Simulation summary

- Sb2S3 (Pnma), -1.5% uniaxial strain along [010]: PBE0 theoretical lowest direct bandgap 2.406 eV [measured: unstrained Sb2S3 (Pnma): smallest direct gap = 1.72 eV (single crystal, optical absorption)]